| Compound | Symmetry | Functional | Shear modulus μ [GPa] | Young's modulus [GPa] |
|---|---|---|---|---|
| SrPtGe2 | Immm | r2SCAN meta-GGA | 48 | 122 |
| monoclinic ZnGaSnSb3 | Cm | r2SCAN+rVV10 | 29 | 74 |
| hexagonal La10Pb3Sb3 | P-62m | r2SCAN+rVV10 | 29 | 73 |
| Co7Al3 | C2/m | r2SCAN meta-GGA | 108 | 270 |
| rhombohedral Sr6YRh(BO3)6 | R-3 | r2SCAN meta-GGA | 48 | 123 |
| orthorhombic Mo16Ni31Rh | Fmm2 | r2SCAN meta-GGA | 103 | 272 |
| 9R-BaRuO3 | - | r2SCAN meta-GGA | 45 | 120 |
| monoclinic AgCuSnTe3 | P2_1/m | r2SCAN+rVV10 | 12 | 33 |